B2GP-PLYP-D3(BJ)//ωB97X-D3(BJ) gives gaseous W(C2H4)(CO)5 (name: pentacarbonyl(ethylene)tungsten) (remark: not checked against measurements) an adiabatic electron affinity EA_ad (anion fragments into a weakly bound complex) of 0.71 eV and an anion VDE (anion is a weakly bound complex of fragments) of 2.11 eV.